Computed values

We ran rev-vdW-DF2 on the band of the bend of OH bonded to Si (mixed with the Si-O stretch of OH bonded to Si; 2 modes per cell) at the reacting site after the step O-HfI3* + H2O → O-HfI2(OH)* + HI (earlier: HfI4 binds at O-H and loses I as HI) on α-cristobalite SiO$_{2}$(101) slab bearing 4.9 single silanols (≡Si-OH) per square nanometer of surface (1.6 nm² cell) (remark: such values missed their lab check in r2SCAN+rVV10; the product may have lower forms) and found that its harmonic wavenumber (intensity-weighted mean) is 864 cm-1.